Within PW91, a free-standing 2D crystal of BiScInSbTe6 (remark: doubtful: it includes the strain energy of another functional's geometry) is found to have a ΔE_mix vs. isostructural 2D BiIn2SbTe6 and 2D BiSc2SbTe6 of 2.954 meV/atom.